First-principles data

AgBiBr2S (#63)
functional: r2SCAN shifted to the HSE06 gap + spin-orbit coupling
long-wavelength refractive index: 2.87
high-frequency dielectric constant ε∞: 8.23
index of refraction n for 589 nm light: 3.30
birefringence in the long-wavelength limit: 0.154
refractive-index anisotropy at 589 nm: 0.316
energy at which direct absorption first reaches 1 per micrometre: 1.30 eV